First-principles data

Compound	Case	Functional	Remark	Barrier for the wall to step through the defect (easier direction) [eV]	Barrier for the wall to step through the defect (harder direction) [eV]	Highest overall climb for the wall to pass the defect (easier direction) [eV]	Highest overall climb for the wall to pass the defect (harder direction) [eV]	Barrier for the same area of wall without the defect [eV]
Gd in place of Ga at the 180° domain wall on (21-30) in wurtzite GaN	an IDB* with a kink every 2½ cells, whose step moves those kinks, charge 0, one defect per 87 Å² of wall	r2SCAN+rVV10	not checked against measurements	0.837	0.854	1.279	1.376	1.138